Task: estimate the DFT-r2SCAN result for a neutral O vacancy in LuCrO4 (I41/amd) (36-atom cell, from the pure elements).
Answer: defect formation enthalpy ΔH_f 3.95 eV

Q: What does vdW-DF2 give for KGeF2Cl (P21/m) (remark: doubtful: it includes the strain energy of another functional's geometry)?
A: The E_form is -2.30 eV atom⁻¹.

Q: What does DFT-PBEsol give for Co4Pt3Ni (Immm)?
A: The K_0 is 247 GPa.

Q: What does DFT-HSE06 give for RhPt2Cu5 (I4/mmm)?
A: The calculated VBM–CBM gap is 0.00 eV.

Task: estimate the DFT-r2SCAN result for a neutral Se-on-Sb antisite (site 2 of 2) in Sc5Sb4Se (Immm) (30-atom cell, from the pure elements).
Answer: defect formation enthalpy ΔH_f -1.32 eV

Q: What does PET-OMAD-S (machine-learned potential) give for Pt5HgAl2 (Cmmm)?
A: The average volume per atom is 15.1 A^3/atom.

Q: What does DFT-HSE06 give for a neutral Al-on-Hf antisite (6-fold site) in Hf3AlN2 (P63/mmc) (48-atom cell, from the pure elements) (remark: doubtful: it includes the strain energy of another functional's geometry)?
A: The defect formation enthalpy ΔH_f is 2.59 eV.

Task: estimate the r²SCAN+rVV10 result for the (100) surface of Ni7Al (I4/mmm) (5.2 Å film) (remark: doubtful: it includes the strain energy of another functional's geometry).
Answer: γ_surf 2.82 J/m²

Q: What does HISS give for the (11-20) surface of FrRuF6 (R-3m) (8.1 Å film)?
A: The magnetic moment is 0.38 μB per atom.

Q: What does DFT-HSE06 give for a (110) slab of Pb7S5Se2 (P-1) (thickness t = 8.2 Å)?
A: The EA is 3.36 eV.

Q: What does DFT-PBEsol give for Sr3Ga2O6 (I4/mmm)?
A: The K_0 is 122 GPa.

Task: estimate the DFT (LDA) result for a sheet of HfZrVS6 (Cm) (1-layer slab).
Answer: electron work function 5.99 eV

Task: estimate the DFT-r2SCAN result for ZnAl2SeTe3 (P1).
Answer: Voigt–Reuss–Hill shear modulus 22.91 GPa, Young's modulus (Voigt–Reuss–Hill average) 56.97 GPa, Poisson's ratio (Hill) 0.243, polycrystalline longitudinal sound velocity 3.784 km s⁻¹, isotropic aggregate V_S 2.203 km s⁻¹ and Debye temperature Θ_D from the average sound velocity 236.3 K

Q: What does DFT-HSE06 give for a (001) film of gadolinium monophosphide (GdP) (approximately 8 Å thick, with La on the outermost Gd sites)?
A: The calculated VBM–CBM gap is 0.00 eV.

Q: What does vdW-DF3-opt1 give for a neutral Cu monovacancy in CaRhCu4 (F-43m) (calculated in a cell of 24 atoms)?
A: The average DOS within approximately ±0.4 eV of the Fermi level is 0.432 states/eV per atom.

Task: estimate the DSH result for a neutral native Rb interstitial in RbMg4Sb3 (R-3m) (calculated in a cell of 32 atoms) (remark: doubtful).
Answer: total spin moment m_s of the cell 1 μB

Q: What does PBEsol+D3(BJ) give for a (11-20) slab of CsLaTe2 (R3m) (thickness t = 9.3 Å)?
A: The ionisation energy is 4.09 eV.

Q: What does DFT-HSE06 give for Mn3Ga4 (R-3m)?
A: The magnetic moment is 1.57 μB per atom.

Q: What does DFT-PBEsol give for a neutral Cu vacancy (next to 10 Cu) in CaCu11Si (P-1) (26-atom cell)?
A: The average DOS within approximately ±0.4 eV of the Fermi level is 0.330 states/eV per atom.

Q: What does MACE-MPA-0 (machine-learned potential) give for Ni3In4 (C2/m) (remark: without LO-TO splitting)?
A: The ω_max(Γ) is 204 cm^-1.

Q: What does DFT-r2SCAN give for a (010) slab of Pt3SSe3Te2 (Cm) (thickness t = 7.8 Å)?
A: The electron work function is 5.18 eV.

Q: What does r²SCAN+rVV10 give for a (100) slab of Ti4FeNi (Cmmm) (thickness t = 8.4 Å)?
A: The electron work function is 4.07 eV.

Q: What does rev-vdW-DF2 give for the (110) surface of InAlBi2 (I-42d) (9.3 Å film) (remark: doubtful: it includes the strain energy of another functional's geometry)?
A: The γ_surf is 0.42 J/m².

Q: What does BEEF-vdW give for a (110) slab of Pt2AuZn3 (P4/mmm) (thickness t = 8.0 Å) (remark: doubtful: it includes the strain energy of another functional's geometry)?
A: The γ_surf is 1.17 J/m².

Task: estimate the vdW-DF3-opt1 result for a (100) slab of ordered Ca3Ga0.5Al0.5 (I4/mmm) (thickness t = 10.5 Å).
Answer: average DOS within approximately ±0.2 eV of the Fermi level 0.862 states/eV per atom

Experimentally, La2O3 (C-form, Ia-3) has an optical gap of 5.6 eV (film, onset of strong absorption, UV absorption edge).
Task: estimate the DFT-PBEsol result for cubic La2O3 (Ia-3).
Answer: calculated widest DOS gap near the Fermi level E_F 3.423 eV and calculated HOMO-LUMO energy gap ΔE_HL 3.423 eV

Q: What does DFT-r2SCAN give for Ag substituting for Cu (site 2 of 3) in ScCu2InO4 (C2/m) (1 in 8)?
A: The energy of substitution is 0.63 eV.

Q: What does DFT-r2SCAN give for LaAg8Zn4 (I4/mmm)?
A: The E_form is -0.16 eV atom⁻¹.

Q: What does DFT-PBEsol give for S on the O site (2-fold site) in CaGa2As2O7 (R32) (14.3% S-doped)?
A: The calculated widest DOS gap near the Fermi level E_F is 2.750 eV and the calculated HOMO-LUMO energy gap ΔE_HL is 2.750 eV.

Q: What does BEEF-vdW give for a neutral C monovacancy (site 2 of 6) in TiSi2C3 (Cm) (48-atom cell, chemical potentials of the pure elements) (remark: doubtful: it includes the strain energy of another functional's geometry)?
A: The defect formation enthalpy ΔH_f is 2.56 eV.

Q: What does DFT-PBEsol give for the (100) surface of BaCdAsF (P4/nmm) (10.9 Å film)?
A: The ionisation energy is 3.60 eV.

Q: What does SevenNet-0 (machine-learned potential) give for Sr4CaCdAl14 (I-42m)?
A: The Voigt–Reuss–Hill shear modulus is 14.81 GPa, the Young's modulus (Voigt–Reuss–Hill average) is 40.10 GPa, the highest zone-center phonon frequency of the computed cell is 315.4 cm^-1, the enthalpy of mixing ΔH_mix from the P-4m2 end members Sr2CaAl7 and Sr2CdAl7 is 0.053 meV atom⁻¹, the Poisson's ratio (Hill) is 0.354 and the polycrystalline longitudinal sound velocity is 4.617 km s⁻¹.